Task: estimate the SevenNet-0 (machine-learned potential) result for MoPdTe₄ (P2₁/c).
Answer: lowest q = 0 optical phonon frequency ν_opt (minus sign if imaginary) 36.95 1/cm

Q: What does MS-PBEl give for Mo₂Cu₃ (P4/nmm) (constrained to the Ta₂Cu₃ lattice) (remark: doubtful)?
A: The reflectivity R(λ = 589 nm) is 56.65 %, the index of refraction n for 589 nm light is 3.011 and the optical constant k at λ = 589 nm is 3.420.

Q: What does DFT-r2SCAN give for TiRu₂MoN₄ (P3̄m1) (external pressure of 3 GPa)?
A: The lattice parameter a is 2.877 Å, the cell parameter along the c axis is 11.01 Å, the D_calc is 8.460 g/cm^3, the average nearest-neighbor distance is 2.114 Å, the minimum distance from Mo to its nearest neighbors is 2.145 Å and the longest Mo bond length in the first coordination shell is 2.145 Å.

Task: estimate the DFT-HSE06 result for Ti2FeIr2CoAl2 (P-4m2).
Answer: net spin moment 0.12 Bohr magnetons per atom

Q: What does PBEsol+SOC give for MnFePt₄Ga₂ (P4/mmm)?
A: The electronic density of states near the Fermi level (within about 0.2 eV) is 0.658 states/eV per atom, the maximum spin magnetic moment on a single atom is 3.581 μ_B and the maximum magnitude of the site-projected orbital moment is 0.052 μ_B.

Task: estimate the DFT-r2SCAN result for HfNbGaC (P6̄m2) (constrained to the TiNbGaC lattice).
Answer: C33 381.2 GPa, C44 163.5 GPa, Voigt-Reuss-Hill Poisson ratio ν_VRH 0.265, longitudinal wave velocity of the polycrystalline aggregate 6.385 km/s, transverse wave speed cT in a polycrystalline solid 3.611 km/s and elastic-constant Debye temperature TD 496.8 K

Q: What does DFT-HSE06 give for YLuH₂O₂S₂ (Pm) (under biaxial strain of +2.4% in the (001) plane)?
A: The calculated minimum direct energy gap is 4.223 eV, the hole effective mass mh* harmonically averaged over directions is 1.047 m_0 and the median optical excitation energy is 8.046 eV.

Q: What does DFT-r2SCAN give for UAs (P6₃/mmc) (B4-type starting model)?
A: The calculated band-gap energy is 0.00 eV.
When UAs (Fm-3m) is measured, the band gap is 0 eV (a metal, no gap).

Q: What does DD-RSH-CAM give for Al8C2S7O (Cm) (-0.75% biaxial strain in the (010) plane)?
A: The calculated band-gap energy is 3.55 eV.

Task: estimate the MACE-MPA-0 (machine-learned potential) result for V₈CrRe (C2/m).
Answer: V/N 13.4 Å³ per atom

Q: What does BEEF-vdW give for Mn₇PdN₂ (P4/mmm) (remark: not the ground state; doubtful)?
A: The net spin moment is 0.73 Bohr magnetons per atom.

Q: What does DFT-r2SCAN give for GeSi₆C₆Sn (R3m)?
A: The lattice parameter a is 3.219 Å, the cell parameter along the c axis is 57.45 Å, the D_calc is 4.174 g/cm^3 and the average nearest-neighbor distance is 1.925 Å.